Computed values

r2SCAN+rVV10 run on hexagonal MoPI (P63mc) finished: cell parameter a = 3.389 angstrom, cell parameter along the c axis = 12.67 angstrom, theoretical density = 6.688 g/cm3, nearest-neighbor distance averaged over all atoms = 2.559 angstrom, average spacing between adjacent layers = 6.335 angstrom
DFT (PBEsol) run on WSSe, bromine dopant on a selenium site in a sheet, 1 in 12 finished: cell parameter a = 3.203 angstrom, thickness between the outermost atoms = 3.368 angstrom, average distance from the dopant site to its 3 nearest neighbors = 2.620 angstrom, per-atom area change ΔA/A0 = -0.296 %
DFT (PBE) run on cubic SrZrO3 (Pm-3m) finished: cell parameter a = 4.175 angstrom, theoretical density = 5.176 g/cm3, nearest-neighbor distance averaged over all atoms = 2.260 angstrom, average bond length from Zr to its 6 closest atoms = 2.087 angstrom [expt.: a = 4.154 Å (cubic perovskite, high-temperature phase, stable above 1360 K), density = 5.48 g/cm³ (cubic perovskite, pycnometry)]
DFT (PBEsol) run on NaCl-type SnSe finished: cell parameter a = 5.941 angstrom, theoretical density = 6.262 g/cm3, nearest-neighbor distance averaged over all atoms = 2.970 angstrom, average bond length from Se to its 6 closest atoms = 2.970 angstrom [expt.: a = 6.02 Å (halite, 298 K); SnSe (orthorhombic, Pnma): density = 6.18 g/cm³]
DFT (PBEsol) run on trigonal Mg2CdZn3O6 (P31m) finished: cell parameter a = 5.732 angstrom, cell parameter along the c axis = 5.242 angstrom, theoretical density = 5.045 g/cm3, nearest-neighbor distance averaged over all atoms = 1.980 angstrom, shortest interatomic distance = 1.943 angstrom
PBE+D3(BJ) run on WMo2S2Se4 (Cm) finished: cell parameter a = 15.62 angstrom, b-axis lattice constant = 3.243 angstrom, cell parameter along the c axis = 7.278 angstrom, theoretical density = 7.358 g/cm3, nearest-neighbor distance averaged over all atoms = 2.469 angstrom, conventional unit cell angle β = 112.4 deg
DFT (PBE) run on 4H-Cu (P63/mmc), zinc on a lattice site (site 1 of 2), 2.78% Zn finished: cell parameter a = 2.567 angstrom, cell parameter along the c axis = 8.438 angstrom, average distance from the dopant site to its 12 nearest neighbors = 2.586 angstrom, change in average atomic volume = 0.321 %
PBE+D3(BJ) run on trigonal ScVS2Se2 (P3m1), bromine dopant on a sulfur site (next to 3 V), 1 in 8 finished: cell parameter a = 3.337 angstrom, cell parameter along the c axis = 12.63 angstrom, average distance from the dopant site to its 3 nearest neighbors = 2.579 angstrom, change in average atomic volume = 1.711 %